Calculated properties

rhombohedral ZnAg2La4Mg (R-3m), cell parameters taken from MgSc4Ag2Zn / PBEsol+SOC / density of states within about 0.2 eV of the Fermi level 0.834 states/eV per atom
rhombohedral Nb3HfO8 (R-3m), biaxially strained by -2% in the (0001) plane / MS-B86bl / density of states within about 0.4 eV of the Fermi level 0.906 states/eV per atom
gamma-molybdenum monocarbide (P-6m2), biaxially strained by -0.75% in the (0001) plane / HSE06 hybrid DFT / computed band gap 0.0 eV; vs measured: unstrained MoC (phase not stated): band gap = 0 eV (a metal, no gap)
HFeOSe (Pm), -2% biaxial strain in the (010) plane / r2SCAN meta-GGA (remark: doubtful) / spin polarisation near the Fermi level 11.44 %
PbGe4SiN8 (I-4), -0.8% uniaxial strain along [001] / HSE06 hybrid DFT / volume 12 Å³/atom
tetragonal Cr5Mo3 (P4/mmm) / MACE-MPA-0 (machine-learned potential) / volume 13 Å³/atom
Ti3Nb2Ru3 (Cmmm), +4.5% shear strain between [010] and [100] / PET-MAD-S 1.6 (machine-learned potential) / energy relative to the unstrained cell 6.317 meV/atom / shear stress 2.869 GPa
full-Heusler SnNi2Nb / r2SCAN meta-GGA / density of states within about 0.2 eV of the Fermi level 0.512 states/eV per atom / mean Fermi velocity 4.267 10⁵ m/s / shear modulus (Hill average) 49.26 GPa / Young's modulus (Hill average) 135.9 GPa / elastic constant C11 218.0 GPa / elastic constant C12 173.5 GPa